crystal & symmetry & case & method & surface energy [J m-2] \\
\hline
ZrZnGe & Pnma & (102) surface & r2SCAN & 1.44 \\
Ca$_{3}$Pd$_{12}$Ag(111) surface & Im-3m & - & r2SCAN+rVV10 & 1.41 \\
Tl2InGaTe4 & I-42m & (310) surface & r2SCAN+rVV10 & 0.38 \\
TiNi$_{15}$Si$_{4}$(115) surface & P4/mmm & non-spin-polarized & r2SCAN & 2.19 \\